Pd4Ni2Si5Ge3 in Cm was studied in PBEsol, where its calculated Eg equals 0.0 eV.